DFT results

Compound; System; Theory; Remark; Molecular adsorption energy (negative if bound) [eV]
amorphous HfO2 with 6.7 OH per nm²; "tetrakis(dimethylamido)hafnium adsorbed on a full inhibitor layer of chlorotrimethylsilane (bound by SiMe3Cl + H* → SiC3H9* + HCl; 2.5 per nm²), 1.19 nm² cell"; optB88-vdW//r2SCAN+rVV10; "not checked against measurements; one patch of a glass that a learned potential made"; -1.19
pristine Cu(111); "tetrakis(dimethylamido)hafnium adsorbed on a full inhibitor layer of diethyl sulfide (bound by Et2S → C4H9S* + ½ H2; 2.7 per nm²), supercell area of 1.48 nm²"; optB88-vdW//r2SCAN+rVV10; not checked against measurements; -0.93
pristine W(110); "bis(cyclopentadienyl)dimethylhafnium adsorbed on a full inhibitor layer of ethanol (bound by EtOH → C2H5O* + ½ H2; 6.7 per nm²), less one molecule per cell,, supercell area of 1.48 nm²"; rev-vdW-DF2//r2SCAN+rVV10; "not checked against measurements; the reference layer relaxed to a lower form"; -0.56
clean TiN(100); "tricarbonyl(trimethylenemethane)ruthenium adsorbed on a full inhibitor layer of butylphosphonic acid (bound by BuPO3H2 → PC4H10O3* + ½ H2; 5.6 per nm²), less one molecule per cell,, supercell area of 1.78 nm²"; optB88-vdW//r2SCAN+rVV10; not checked against measurements; -0.69
pristine Ru(0001); "MoCl5 adsorbed on a full inhibitor layer of trimethoxy(propyl)silane (bound by Si(nPr)(OMe)3 → SiC6H15O3* + ½ H2; 1.9 per nm²), supercell area of 1.57 nm²"; r2SCAN+rVV10; "not checked against measurements; the inhibitors move aside, over an unknown barrier"; -4.59
non-crystalline SiO₂ with 4.1 surface OH groups per square nanometer; "tricarbonyl(trimethylenemethane)ruthenium adsorbed on a full inhibitor layer of 2,2,6,6-tetramethyl-3,5-heptanedione (enol) (bound by Hthd + OH* → C11H19O2* + H2O; 1.4 per nm²), less one molecule per cell,, supercell area of 1.45 nm²"; HSE06-D3(BJ)//r2SCAN+rVV10; "not checked against measurements; one patch of a glass that a learned potential made; the slab has a lower form"; -0.84
bare Mo(110); "MoCl5 adsorbed on a full inhibitor layer of butylphosphonic acid (bound by BuPO3H2 → PC4H10O3* + ½ H2; 5.9 per nm²), less one molecule per cell,, 1.54 nm² cell"; rev-vdW-DF2//r2SCAN+rVV10; "not checked against measurements; the adsorbed precursor is ionized, so this holds only at about one per cell; the reference layer relaxed to a lower form"; -1.84
non-crystalline Al₂O₃ with 7.2 surface OH groups per square nanometer; "MoO2Cl2 adsorbed on a full inhibitor layer of dichlorodimethylsilane (bound by SiMe2Cl2 + H* → SiC2H6Cl* + HCl; 3.6 per nm²), less one molecule per cell,, supercell area of 1.11 nm²"; rev-vdW-DF2//r2SCAN+rVV10; "not checked against measurements; one patch of a glass that a learned potential made; the slab has a lower form"; -0.54
amorphous Si3N4 with 4.3 NH2 and 4.3 NH per nm²; "dicarbonyl(methylcyclopentadienyl)(nitrosyl)molybdenum adsorbed on a full inhibitor layer of acetylacetone (enol) (bound by Hacac + NH2* → C5H7O2* + NH3; 3.4 per nm²), 1.16 nm² cell"; r2SCAN+rVV10; "not checked against measurements; one patch of a glass that a learned potential made; the slab has a lower form"; -0.64
monoclinic ZrO₂(1̄11), hydroxylated (4.5 bridging OH per nm²); butylphosphonic acid adsorbed, supercell area of 1.33 nm²; ωB97M-V//r2SCAN+rVV10; "not checked against measurements; includes a rearrangement of the surface"; -2.45
pristine Pt(111); (1-ethyl-1,4-cyclohexadiene)(ethylbenzene)ruthenium adsorbed, supercell area of 1.07 nm²; rev-vdW-DF2//r2SCAN+rVV10; "this method missed its lab check on desorption; crowded by its periodic images; its electronic state is in doubt; the adsorbed molecule has a nearly broken bond"; -2.87